Simulation summary

crystal & symmetry & case & method & remark & result \\
\hline
Si(111) covered by 1 ML H (one per top Si atom) & - & etch step (*Si)SiH2F + HCl(g) → *SiH + SiH2ClF(g) (HCl breaking the last Si-Si back bond), 1.15 nm² cell & rev-vdW-DF2//r2SCAN+rVV10 & not checked against measurements & adsorption energy before reaction (negative if bound) -0.21 eV; reaction energy (from the separated reactants to the separated products) -0.73 eV; reaction energy (from the separated reactants to the adsorbed products, before desorption) -0.91 eV; desorption energy of the gaseous product 0.18 eV \\
HfO$_2$(001) (monoclinic, clean surface) & - & O atom (in C5H7O2; bonded to C, and to Hf of the surface; accepting an H bond from O) of reacted acetylacetone (enol) (split into C5H7O2 (on Hf) and H (on O)), coverage 0.95 per nm² & PBEsol ΔSCF on r2SCAN+rVV10 geometries & not checked against measurements; the surface is metastable, as it has a lower form; other products may be lower & core-level O 1s binding-energy shift (relative to O bonded to C in gaseous Hacac) 0.76 eV \\
amorphous-phase HfF$_4$ & - & reaction Hf* + 4 F* + 4 SiI4(g) → Hf vacancy + HfI4(g) + 4 SiFI3(g) at a top Hf atom (originally bonded to 6 F), 1.39 nm² cell & RPBE//r2SCAN+rVV10 & r2SCAN+rVV10 missed its lab check on which materials etch; one site of one small amorphous model & overall reaction energy per atom removed 0.26 eV \\
clean (0001) surface of ruthenium & - & reaction Ti(NMe2)4 → C8H23N4Ti* + H* (by C-H scission; Ti(NMe2)4 = tetrakis(dimethylamido)titanium) at a full inhibitor layer of acetylacetone (enol) (bound by Hacac → C5H7O2* + ½ H2; 2.5 per nm²), less one molecule per cell,, 1.57 nm² cell & optB88-vdW//r2SCAN+rVV10 & not checked against measurements & transition-state energy (relative to the separated reactants) -0.50 eV; activation barrier (from the adsorbed state) 0.57 eV; shift of the transition-state energy by the inhibitor (inhibited less uninhibited surface, each at its best site) 2.03 eV; reaction energy (from the separated reactants to the adsorbed products) -0.92 eV \\
SiH$_3$ on the bare TiN(100) surface & - & coverage 0.86 per nm², intact & r2SCAN+rVV10 & the program warned about an electronic state & net Bader charge on the adsorbate -0.53 e; work function change on adsorption 0.76 eV; magnitude of the adsorbate's Hirshfeld spin moment 0.00 μB \\
amorphous indium gallium zinc oxide with an atomic ratio of In:Ga:Zn = 4:2:3 & - & Ga atom (bonded to 5 O at 1.89 to 2.03 Å), defect-free, quenched sample 3 & HSE06 on r2SCAN geometries & such values missed their lab check; a learned potential made the glass & quadrupole coupling C_Q of ⁷¹Ga 13.9 MHz \\
amorphous Al$_2$O$_3$ film surface with an areal OH density of 7.2/nm² & - & reaction O-H* + MoCl5 → O-MoCl4* + HCl at a full inhibitor layer of pyrrole (bound by pyrrole + OH* → C4H4N* + H2O; 2.7 per nm²), less one molecule per cell,, 1.11 nm² cell, gas at 10 Pa & transition-state theory on optB88-vdW//r2SCAN+rVV10 & not checked against measurements; an unconfirmed saddle; one patch of a glass that a learned potential made; the separated products may be too high; the slab has a lower form; with estimated vibrations & log10 of the net rate per site in s⁻¹, ignoring competing reactions (250 °C) 4.0; log10 of the net rate per site in s⁻¹, ignoring competing reactions (400 °C) 4.1; log10 of the net rate per site in s⁻¹, ignoring competing reactions (550 °C) 4.0 \\
gas-phase reaction SiCl4(py) → SiCl4 + pyridine & - & py: pyridine & PBE0-D3(BJ) & a ligand is only loosely held & Si-N distance to the leaving ligand in the reactant 3.351 Å; total Wiberg-Mayer bond order to the leaving ligand 0.00; Bader charge on the leaving ligand in the reactant 0.01 e; electronic dissociation energy to unrelaxed fragments 20 kJ/mol \\
InGaZnO$_4$ quenched into the amorphous state at 3 K ps⁻¹ & - & O atom (bonded to 1 In, 1 Ga and 2 Zn; 2.88 Å from the defect) at an O vacancy holding two H (charge 0; as two H on metals; the missing O was bonded to 3 Ga; nearest metals Ga at 1.6 Å, Ga at 2.1 Å, Ga at 2.8 Å, Ga at 2.9 Å and Zn at 3.3 Å) & HSE06 on r2SCAN geometries & such values missed their lab check; a learned potential made the glass; includes a lasting rearrangement of the glass & quadrupole coupling C_Q of ¹⁷O -2.66 MHz \\
W & Im-3m & F trapped at a vacancy, F next to 5 W & PBEsol on rescaled r2SCAN geometries & not checked against measurements & binding energy of interstitial F to the vacancy (positive if they attract, without zero-point energy) 4.14 eV; binding energy of interstitial F to the vacancy (positive if they attract, with zero-point energy from r2SCAN) 4.20 eV \\
clean Si0.5Ge0.5(001)-2×1 & - & band of the Si-Ge stretch of GeH3 bonded to Si (mixed with the motion of the slab's own bonds; one mode per cell) at the reacting site after the step GeH4(g) → GeH3* + H* (at the two atoms of one dimer (bare Si and bare Si)), 2.5 nm² cell & rev-vdW-DF2 & not checked against measurements; the product may have lower forms & infrared intensity (per cell, field normal to the surface) 0.1 km/mol \\
single Ru adatom on bare C54-TiSi2(001) & - & including any reaction with the surface & DFT (PBEsol) & the same calculation in r2SCAN+rVV10 missed its lab check; may include a change of the surface itself; it reacts with the surface, and a lower structure may well be missing; the thin slab distorts; the surface is metastable, as it has a lower form & binding energy against the free atom (positive if bound) 8.24 eV \\
amorphous SiO2 with 4.1 OH per nm² & - & reaction O-H* + HfCp2Cl2 → O-Hf(C5H5)Cl2* + CpH (HfCp2Cl2 = dichlorobis(cyclopentadienyl)hafnium) at a full inhibitor layer of (dimethylamino)trimethylsilane (bound by SiMe3(NMe2) + H* → SiC3H9* + C2H7N; 2.8 per nm²), less one molecule per cell,, 1.45 nm² cell, gas at 10 Pa & transition-state theory on optB88-vdW//r2SCAN+rVV10 & not checked against measurements; one patch of a glass that a learned potential made; the slab has a lower form; with estimated vibrations & log10 of the net rate per site in s⁻¹, ignoring competing reactions (150 °C) -13.9; log10 of the net rate per site in s⁻¹, ignoring competing reactions (250 °C) -11.9; log10 of the net rate per site in s⁻¹, ignoring competing reactions (350 °C) -10.5 \\
gas-phase reaction WOF4(NH2Me) → WOF4 + MeNH2 & - & - & PBE0-D3(BJ) & - & W-N distance to the leaving ligand in the reactant 2.404 Å; total Wiberg-Mayer bond order to the leaving ligand 0.25; relaxed force constant of the bond that breaks 91 N/m; Bader charge on the leaving ligand in the reactant 0.12 e; electronic dissociation energy to unrelaxed fragments 138 kJ/mol \\
amorphous phase of Si$_4$O$_5$N$_2$ & - & reaction Si-N + H2O → Si-OH + H-N of one molecule with one Si-N bond, at one 1.73 Å bond picked as typical, with the attacked Si bonded to 2 O and 2 N, and the leaving N to 3 Si at angles of 131° and 131° to the bond, in the product & r2SCAN+rVV10 & a learned potential made the glass; the attacked bond doesn't fully break & distance from the attacked Si to the leaving N 1.91 Å; distance from the attacked Si to the molecule's O 1.75 Å; distance from the molecule's O to the transferred H 3.32 Å; distance from the leaving N to the transferred H 1.02 Å \\
gas-phase dissociative electron attachment e⁻ + ZrEtCl → ZrEt + Cl⁻ & - & - & CCSD(T)//ωB97X-D3(BJ) & not checked against measurements; a ground state's spin is unsure & thermochemical threshold energy at 0 K 1.65 eV \\
the gas-phase dissociation CoI(CO) → CoI + CO & - & - & PBE0-D3(BJ)//ωB97X-D3(BJ) & not checked against measurements & bond dissociation energy at 0 K 1.89 eV \\
second transition state in the aqueous cleavage of the Sn-O bond of Sn(OH)3-OZn(OH)(H2O)2 (a cluster model of an oxide of In, Ga, Zn or Sn, such as IGZO or ITO) by HF2⁻ & - & 3 further explicit waters, etchant at 1 mol/L, a path on which the metal first binds the new group; at this point: H transfer & B3LYP-D4/C-PCM & - & Sn-O distance (bond to the leaving group) 2.325 Å; magnitude of the imaginary frequency 502 cm-1 \\
gas-phase reaction SnH3(OH) → SnH3 + OH & - & - & ωB97M-V//PBE0-D3(BJ) & not checked against measurements & bond dissociation enthalpy at 298 K 375.9 kJ/mol; Gibbs energy of reaction at 298 K and 1 bar 335 kJ/mol; Gibbs energy of reaction at 500 K and 1 bar 307 kJ/mol; Gibbs energy of reaction at 700 K and 1 bar 280 kJ/mol \\
amorphous indium gallium zinc oxide with an atomic ratio of In:Ga:Zn = 4:1:1 & - & O atom (bonded to 3 In; 2.66 Å from the defect) at an O vacancy (charge 0; the missing O was bonded to 3 In and 1 Zn; nearest metals In at 1.7 Å, In at 2.1 Å, Zn at 2.3 Å, In at 2.4 Å and Zn at 3.3 Å) & LAK on r2SCAN geometries & such values missed their lab check; a learned potential made the glass; it may ionize in a larger cell & quadrupole coupling C_Q of ¹⁷O 1.63 MHz \\
Rh2 Si1 & Pnma & Cl replacing Rh, Wyckoff 4c site of Rh, shortest interatomic distance 2.39 Å (to Si) & RPBE & not checked against measurements & formation energy relative to that of Cl's most stable site (extreme Rh-rich limit, where a native defect costs no energy) 2.49 eV; formation energy relative to that of Cl's most stable site (extreme Si-rich limit, where a native defect costs no energy) 0.53 eV; formation energy relative to that of Cl's most stable site (chemical potentials midway between their two extremes) 0.54 eV \\
Mo(110)-(2×1)-O (θ = 1/2, 3-fold hollow sites) & - & O atom (in CH3O3S; bonded to S, and to Mo of the surface) of reacted MeSO3H (split into CH3O3S (on Mo) and H (on O)), coverage 0.89 per nm² & RPBE ΔSCF on r2SCAN+rVV10 geometries & its lab check passed, but had no case like this; other products may be lower & core-level O 1s binding energy (from the Fermi level, calibrated to one measured line) 532.35 eV \\
decomposition of chemisorbed or physisorbed AlH(CH$_2$CHCH$_2$) to surface-bound Al(CH$_2$CHCH$_2$) and H on Al/Ir-terminated IrAl(110) & - & - & rev-vdW-DF2 & - & Al-H distance in the transition state (breaking bond) 2.87 Å; magnitude of the transition state's imaginary frequency (rigid slab) 339 cm-1; net Bader charge on the adsorbate in the transition state 0.76 e; zero-point correction to the forward barrier -0.05 eV \\
gaseous InH2Cl⁻ & - & doublet, anion of: chlorodihydridoindium & ωB97X-D3(BJ) & - & In-H distance (center to ligand) 1.779 Å; In-Cl distance 2.496 Å; smallest Cl-In-H angle 104 degrees; largest Cl-In-H angle 105 degrees; H-In-H angle 114 degrees \\